{"formula": "Hf1 Mn6 Sn6", "sg": "P6/mmm", "xc": "r2SCAN", "volume [Å³ per atom]": 19}
{"formula": "β-W(111)/Y4C5(100)", "xc": "r²SCAN+rVV10", "work of separation [J/m²]": 2.97, "shortest distance across [Å]": 2.02, "contact potential [eV]": 0.908}
{"formula": "Zr(10-10)/Cu3AsS4(110)", "xc": "r²SCAN+rVV10", "shortest distance across [Å]": 2.48, "interface dipole [eV]": -1.05}
{"formula": "Hf1 N5 Y4", "sg": "I4", "xc": "r2SCAN", "bulk modulus [GPa]": 181}
{"formula": "Fm-3m Au(100) on Fd-3m CoCr2O4(100)", "xc": "r²SCAN+rVV10 with HSE06 band edges", "remark": "this method failed a lab check: a barrier's change between two metals on one substrate", "electron barrier [eV]": 1.98, "hole barrier [eV]": 1.87}
{"formula": "Fm-3m Pb(100) on Pnma Sb2S3(100)", "xc": "r²SCAN+rVV10", "shortest distance across [Å]": 3.14, "interface dipole [eV]": -0.382}
{"formula": "NbGe2(0001)/SiSe2(010)", "xc": "r²SCAN+rVV10", "shortest distance across [Å]": 2.62, "interface dipole [eV]": -0.0916}
{"formula": "I4/mmm Pt2Si(100) on P4/mbm KAlF4(102)", "xc": "r²SCAN+rVV10 with HSE06 band edges", "remark": "this method failed a lab check: a barrier's change between two metals on one substrate", "electron barrier [eV]": 3.80, "hole barrier [eV]": 5.89}
{"formula": "hexagonal C(0001)/Te3SeO8(001)", "xc": "r²SCAN+rVV10", "remark": "this method failed a lab check: work of separation", "work of separation [J/m²]": 0.261}
{"formula": "BaB2O4(11-20)/PbSe(111)", "xc": "r²SCAN+rVV10", "work of separation [J/m²]": 0.788, "shortest distance across [Å]": 2.45, "interface dipole [eV]": -0.882}
{"formula": "Nb(110) on ZrO2(111) (baddeleyite structure)", "xc": "r²SCAN+rVV10", "remark": "this method failed a lab check: a work of adhesion's change between two substrates", "work of separation [J/m²]": 2.17, "work of adhesion (at most twice the metal's surface energy) [J/m²]": 2.17, "contact angle [degrees]": 97.1}
{"formula": "In0.9375Al0.0625As0.1875P0.8125/InP heterostructure grown on InP(001)", "xc": "HSE06 with spin–orbit coupling", "electron barrier from the first layer into the second [eV]": 0.00417, "hole barrier from the first layer into the second [eV]": 0.0740, "calculated first layer's gap [eV]": 1.31, "calculated second layer's gap [eV]": 1.38}
{"formula": "Ti2InN(0001)/BAs(110)", "xc": "r²SCAN+rVV10", "shortest distance across [Å]": 2.16, "interface dipole [eV]": 0.0547}
{"formula": "cubic ZrO2(111)/SrV2O6(100)", "xc": "r²SCAN+rVV10 with HSE06 band edges", "valence offset (film less substrate) [eV]": 2.80, "conduction offset (film less substrate) [eV]": 3.59}
{"formula": "2D heterostructure PtS2/SnSe2", "xc": "r²SCAN+rVV10 with HSE06 band edges", "remark": "this method failed a lab check: barrier for holes", "hole barrier from the lower sheet into the upper [eV]": 0.364}
{"formula": "F-43m GaP(111)B on F-43m AlP(111)A, fit 3", "xc": "r²SCAN+rVV10", "work of separation [J/m²]": 2.76, "shortest distance across [Å]": 2.36, "interface dipole [eV]": 0.513}